Computed values

Ni2AlO4 (I4_1/amd, #141), Si-for-Al substitution, site fraction 1/4; r2SCAN+rVV10; substitutional energy -0.58 eV
CaP (calcium monophosphide) (P-62m, #189), Te-for-P substitution (site 1 of 2), site fraction 1/18; mBEEF (remark: doubtful: it includes the strain energy of another functional's geometry); substitutional energy 0.63 eV
MgCu2SiS4 (Pmn2_1, #31), In-for-Si substitution, site fraction 1/4; DFT-r2SCAN; substitutional energy 0.88 eV
D019 Ti3Sn (P63/mmc), Bi substituting for Sn, 1 in 6; r2SCAN-L (remark: doubtful: it includes the strain energy of another functional's geometry); substitutional energy 0.83 eV